With r2SCAN with the gap of HSE06, with independent particles, we obtain for Sr2LuTaS6 in P21/c a k (film, λ = 193 nm) of 1.36 and a n (film, λ = 193 nm) of 2.36.